DFT results

CsTlCl3 (Fm-3m) by MS2 (remark: doubtful: it includes the strain energy of another functional's geometry) -> energy of formation -1.39 eV per atom
monoclinic NbWS4 (Cm, No. 8) by PBE+D3(BJ) -> energy of formation -1.07 eV per atom
tetragonal LaSi2NbO8 (I-4m2, No. 119) by r²SCAN -> energy of formation -3.07 eV per atom
TaNbBr5Cl3 (P1) by optB86b-vdW (remark: doubtful: it includes the strain energy of another functional's geometry) -> energy of formation -1.31 eV per atom
monoclinic Ge2BiSbTeSe4 (Cm, No. 8) by AM05 (remark: doubtful: it includes the strain energy of another functional's geometry) -> energy of formation -0.22 eV per atom
NiAs-type vanadium phosphide by PBE (remark: doubtful: it includes the strain energy of another functional's geometry) -> energy of formation -0.83 eV per atom [experimental value: formation enthalpy = -255.2 kJ/mol (298 K)]
monoclinic Ga3AlN4 (Cm, No. 8) by SevenNet-l3i5+D3(BJ) (machine-learned potential) -> energy of formation -0.84 eV per atom
orthorhombic Nb2VN3 (Pmn21, No. 31) by RPBE (remark: doubtful: it includes the strain energy of another functional's geometry) -> energy of formation -0.96 eV per atom
monoclinic Sc2InAl2N5 (Cm, No. 8) by vdW-DF-cx (remark: doubtful: it includes the strain energy of another functional's geometry) -> energy of formation -1.48 eV per atom
tetragonal tungsten digermanide (I4/mmm, No. 139) by RPBE (remark: doubtful: it includes the strain energy of another functional's geometry) -> energy of formation 0.21 eV per atom
orthorhombic Si2CSn (Pmn21, No. 31) by PBE+D3(BJ) -> energy of formation 0.35 eV per atom
HfTiNbN3 (Imm2) by r²SCAN -> energy of formation -1.66 eV per atom
orthorhombic CdAs (Pbca, No. 61) by r²SCAN (remark: doubtful: it includes the strain energy of another functional's geometry) -> energy of formation -0.15 eV per atom
trigonal SnSi2 (P3m1, No. 156) by r2SCAN+D3(BJ) (remark: doubtful: it includes the strain energy of another functional's geometry) -> energy of formation 0.15 eV per atom
orthorhombic FeNiTlTeS (C2221, No. 20) by LDA (remark: not the ground state; doubtful: it includes the strain energy of another functional's geometry) -> energy of formation -0.22 eV per atom
Ba2CaTa3O9 (P-3m1) by SevenNet-l3i5 (machine-learned potential) -> energy of formation -2.83 eV per atom
rhombohedral In2GaAlSe6 (R3, No. 146) by PET-OMAD-S (machine-learned potential) -> energy of formation -0.52 eV per atom
orthorhombic PdSeS (Pca21, No. 29) by PET-MAD-S 1.6 (machine-learned potential) -> energy of formation -0.35 eV per atom
monoclinic Ge2BiSb3Te8 (Pm, No. 6) by LDA (remark: doubtful: it includes the strain energy of another functional's geometry) -> energy of formation -0.10 eV per atom
B27 titanium monosilicide by PET-OMat-S (machine-learned potential) -> energy of formation -0.77 eV per atom [experimental value: formation enthalpy = -39.2 kcal/mol (298 K)]
monoclinic HfZrS2Te2 (Pm, No. 6) by r²SCAN (remark: doubtful: it includes the strain energy of another functional's geometry) -> energy of formation -1.40 eV per atom
monoclinic Ru2GaP (P21, No. 4) by PET-OMAD-S (machine-learned potential) -> energy of formation -0.49 eV per atom
tetragonal Pb2Cd2Se3S (I4/mmm, No. 139) by PBE (remark: doubtful: it includes the strain energy of another functional's geometry) -> energy of formation -0.50 eV per atom
monoclinic Ta5NbN3 (Cm, No. 8) by r²SCAN -> energy of formation -1.04 eV per atom